First-principles data

saddle point for S migration into the Ti(0001) surface, S coverage 1.9 × 10¹⁴ cm⁻², lowest-energy adsorption site ↔ lowest-energy subsurface site no deeper than 2.15 Å / rev-vdW-DF2 (remark: magnetic, but relaxed without spin; a whole plane shifted sideways, so it may depend on the slab's size) / Δz of S from the topmost clean-surface atoms (positive outward): -0.47 Å / shortest S–Ti distance: 2.34 Å / QTAIM charge of S: -1.65 e